crystal & symmetry & case & theory & remark & result \\
\hline
S-doped AlAs (F-43m, 6.25% of As sites substituted, 1.4×10²¹ cm⁻³) & - & periodic array of neutral dopants, at the undoped r2SCAN lattice, no spin-orbit coupling & TASK on r2SCAN geometries & not checked against measurements & shift of the lowest split CBM level upon doping -0.233 eV; spectral weight of the lowest level of the split conduction band edge 32 %; energy shift on doping of the second-lowest component of the split conduction band minimum -0.092 eV; unfolding weight of the second CBM sublevel in order of increasing energy 66 % \\
beta-gallium(III) oxide & - & gallium-site vacancy neighboring a hydrogen interstitial defect, on the Ga site with 4 O neighbours at a mean 1.84 Å, net spin 1 μB at charge +1 and 2 μB at charge 0, in a metastable form at charge +1 & DD-r2SCAN & may be a broken-symmetry spin state; one charge is never the lowest (negative U); the spin is unsure; the carrier's state changes on the way, so the curve is extrapolated; from an extrapolated curve; such barriers missed their lab check, and real ones can be far lower & electron capture barrier E_b (classical, CCD, initial charge state q = +1) 0.99 eV \\
amorphous In-Ga-Zn oxide (In:Ga:Zn = 1:3:2) & - & interstitial H (charge 0; as H on metal; nearest metals Zn at 1.6 Å, In at 2.2 Å, Ga at 2.5 Å, Ga at 3.1 Å and Ga at 3.2 Å) & HSE06 & not checked against measurements; a learned potential made the glass; the structure isn't a minimum in HSE06 & energy relative to the mean of the two neighbouring charge states, positive if this form is never stable, counting only the hydride at -1 3.16 eV \\
Si–N bond cleavage in the silicon nitride cluster model Si(NH2)2(OH)-NH2 by HF with HCl in aqueous solution & - & 3 further explicit waters, etchant at 1 mol/L, its parts already together, associative path & DLPNO-CCSD(T)/CBS//B3LYP-D4 plus ωB97M-V/SMD solvation & this method missed its lab check & Gibbs energy of the third reaction intermediate (adduct) minus the summed Gibbs energies of the individual reactants at 25 °C -99.8 kJ mol⁻¹; free energy ΔG at 25 °C of transition state 4 (formation of the Si-F bond) relative to the free reactants -77.7 kJ mol⁻¹; ΔG of adduct intermediate IM4 with respect to the separate reactants at 25 °C -178.5 kJ mol⁻¹; free energy of TS5 (Si-N bond breaking) at 25 °C with respect to the separated reactants -139.5 kJ mol⁻¹; G_rel of the product complex (25 °C, reference: infinitely separated reactants) -181.6 kJ mol⁻¹ \\
molybdenum & No. 229 & H_i–S_Mo defect pair, 108-site supercell, 2.95 Å apart, sharing no host neighbours, H beside 4 Mo & r2SCAN & not checked against measurements & binding energy (positive for attraction) 0.245 eV \\
interstitial H in amorphous In-W oxide (In:W = 14:1) & - & 156-atom sample no. 1, Fermi level at the conduction band minimum, against ½H2 & HISS & a learned potential made the glass; not checked against measurements; includes a lasting rearrangement of the glass & ΔE_f of OH adjacent to two trapped electrons at its lowest-energy site (q = -1) 0.01 eV \\
reaction Ir(C2H4)2(acac)* → Ir(C2H4)2* + acac* on Ir(111) precovered with 7.4 O per nm² & - & 1.61 nm² cell, acac: acetylacetonate & rev-vdW-DF2 & - & length of the breaking Ir-O bond in the transition state 2.79 Å; ν‡ (magnitude of the imaginary frequency, fixed slab) 77 cm-1; transition-state net Bader charge of the adsorbate 0.32 e; E_ZPE(TS) − E_ZPE(IS) -0.09 eV \\
amorphous In-Ga-Zn-O (In:Ga:Zn = 2:1:2) & - & In atom (bonded to 6 O; 2.79 Å from the defect) at interstitial H (charge +1; as a hydroxyl; nearest metals In at 2.6 Å, In at 2.7 Å, Ga at 2.7 Å, In at 2.8 Å and In at 3.0 Å) & r2SCAN & not checked against measurements; a learned potential made the glass; without the cell's charged background, about 0.2 eV higher per unit of positive charge; with the core hole its sign may differ & In 1s binding energy shift in the initial-state approximation, relative to the In mean in the pristine film 0.09 eV; initial-state chemical shift of the In 1s XPS binding energy from the same atom's defect-free value 0.09 eV \\
uncoated rutile-phase TiO2(110) & - & ordered monolayer of the carboxylic acid C12H22O2 (R-COOH → RCOO* + H*, R = undec-10-enyl, H* on a surface anion), 3.49 molecules per nm², 2 per cell & r2SCAN+rVV10 on rev-vdW-DF2 geometries & this kind of calculation missed its lab check; sensitive to the slab's thickness; such changes were mostly too negative; protons moved, so the layer isn't quite the equation's product & coating-induced vacuum level shift without band bending -1.46 eV \\
cubic yttria & - & nickel substituting for yttrium, on the Y site with 6 O neighbours at a mean 2.28 Å, net spin 2 μB at charge -1 and 1 μB at charge -2, in a metastable form at charge -2 & HSE06 & such energies were too low in their lab check & vertical optical ionization energy, electron to the conduction band, initial charge state -2 2.75 eV \\
amorphous InGaO_x (In/Ga = 1/5) & - & Ga atom (bonded to 4 O at 1.81 to 1.89 Å), defect-free, quenched sample 7 & r2SCAN & such values missed their lab check; a learned potential made the glass & ⁷¹Ga quadrupolar coupling constant C_Q 33.4 MHz; EFG tensor asymmetry 0.35 \\
gaseous Al2Me6 & - & name: trimethylaluminium dimer & binary-encounter-Bethe (BEB) theory on G0W0 levels//ωB97X-D3(BJ) & not checked against measurements & total electron impact ionisation cross-section at 70 eV 26.0 Å²; total electron impact ionisation cross-section at 100 eV 24.7 Å²; total electron impact ionisation cross-section at 200 eV 18.9 Å²; total electron impact ionisation cross-section at 500 eV 10.8 Å²; total electron impact ionisation cross-section at 1000 eV 6.46 Å² \\
single Mn adatom on the Ag(110) surface & - & - & r2SCAN+rVV10 & - & energy change on exchange with a surface atom -0.213 eV \\
Si-H/NH-terminated β-Si3N4(0001) at 6.0 and 6.0 nm⁻² respectively & - & etch step (*N)2(*NH)SiH + HF(g) + NH3(g) → (*N)(*NH)SiHF + *NH + NH3(g) (HF breaking the Si-N back bond (to *N), with NH3 as the proton's relay), 1.50 nm² cell & r2SCAN+rVV10 & this method missed its lab check on barriers; a better way to the gas may need less & maximum energy increase from any state to any later state along the reaction path, counting desorption 1.09 eV \\
gas-phase dissociative electron attachment e⁻ + RuH(iPr-amd)(CO)2 → Ru(iPr-amd)(CO)2 + H⁻ & - & iPr-amd: N,N'-diisopropylacetamidinato & B2GP-PLYP-D3(BJ)//ωB97X-D3(BJ) & not checked against measurements & thermochemical reaction threshold ΔE(0 K) 2.34 eV \\
HfO2 & Pca21 & N on O's site next to Sr on Hf's site, in its lowest form at each charge & HSE06 & the supercell may bias an open shell's anisotropy; its two charges lie on unlike sites or axes; not checked against measurements & ε(+1/0) − E_VBM at ΔV/V = -1.5% (hydrostatic) 1.833 eV; ε(+1/0) − E_VBM at ΔV/V = +1.5% (hydrostatic) 1.915 eV; (+1/0) charge transition level above the VBM at -2% biaxial strain in the (001) plane 1.549 eV; (+1/0) charge transition level above the VBM at +2% biaxial strain in the (001) plane 2.206 eV; defect level E(+1/0) − E_v, uniaxially stressed along [100] to -1% strain 1.908 eV; defect level E(+1/0) − E_v, uniaxially stressed along [100] to +1% strain 1.840 eV \\
gas-phase ion-pair formation e⁻ + Cr(CO)4(CNMe) → Cr(CO)3(CNMe)⁻ + CO⁺ + e⁻ & - & CNMe: methyl isocyanide & r2SCAN-D4//ωB97X-D3(BJ) & not checked against measurements & thermochemical reaction threshold ΔE(0 K) 14.08 eV \\
sphalerite-type ZnS(110) with one H2S for each top-layer Zn, one third of them dissociated into SH and H & - & C atom (in C6H7N; bonded to 2 C and N) of reacted aniline (bonded to the surface, from which H2S came loose), coverage 0.82 per nm² & HSE06 ΔSCF on r2SCAN+rVV10 geometries & its lab check passed, but had no case like this; the surface is metastable, as it has a lower form; other products may be lower & C 1s binding energy (referenced to the vacuum level of the adsorbate-free surface, calibrated to one measured line) 290.68 eV \\
In3AlAs4 & P-43m & Sr on In's site, an ordered alloy & HSE06 & a lower state may be missing; a charge may not be stable; not checked against measurements & E_ZPL (electron capture, initial charge 0) 0.78 eV; reorganization energy for electron capture by the q = 0 defect 0.21 eV; average phonon energy for electron capture in charge state 0 19 meV; classical CC-diagram barrier to nonradiative electron trapping by a defect of charge 0 0.37 eV; peak emission energy E_em for electron capture at charge 0 (if radiative) 0.56 eV; PL band width W(300 K) for electron capture by the 0 state 0.25 eV \\
diamond cubic silicon & - & substitutional platinum neighboring a fluorine interstitial defect, net spin 0 μB at charge +1 and 1 μB at charge 0, in a metastable form at charge 0 & HSE06 & it has rearranged away from the named sites & configuration-coordinate difference ΔQ between the q = +1 and q = 0 equilibrium geometries 1.78 amu^½ Å; peak atomic displacement for the +1/0 charge-state pair 0.10 Å \\
WO3 (amorphous) & - & reaction W-O + H2 → W-H + H-O of one molecule with one W-O bond, at one 2.02 Å bond picked as typical, with the attacked W bonded to 5 O, and the leaving O to 2 W at an angle of 170° to the bond & PBE0-D3(BJ) on r2SCAN+rVV10 geometries & not checked against measurements; a learned potential made the glass; its cells are open ones, with large voids; the search is unsure in glasses with a metal & initial-state energy (molecule next to the bond) referenced to the free gas and the bare glass -0.15 eV \\
aqueous oxidation of the Ge-Si bond of Ge(OH)2-Si on an edge of a ten-atom cage cut from silicon and capped with H, as on a (100) face, with Si elsewhere (a cluster model of SiGe) by peracetic acid & - & 3 further explicit waters, etchant at 1 mol/L, multistep oxidation & B3LYP-D4/C-PCM & this method missed its lab check; ωB97M-V's barriers for Ge and SiGe are far above those from measured etch rates & free energy difference at 25 °C between the two points that fix the ωB97M-V barrier (upper minus lower) 83.8 kJ mol⁻¹ \\
bare (0001) surface of α-Al2O3 & - & reaction Si2Cl6 → SiCl3* + SiCl3* (dissociative adsorption; SiCl3 = trichlorosilyl), 1.37 nm² cell & rev-vdW-DF2//r2SCAN+rVV10 & not checked against measurements & binding energy before reaction (negative if bound) -0.85 eV; reaction energy from separated reactants to product -2.38 eV \\
bare Au(111) surface & - & C atom (in CH3; bonded to 3 H, and to Au of the surface) of the adsorbed product of the step AlMe3 → AlMe2* + Me*, coverage 0.86 per nm² & PBEsol ΔSCF on r2SCAN+rVV10 geometries & not checked against measurements; the real surface's full reconstruction is left out; the product may have lower forms & vacuum-referenced C 1s BE shift (adsorbate-free substrate's work function added) from the vapor-phase AlMe3 value for C with bonds to 3 H and Al -1.37 eV \\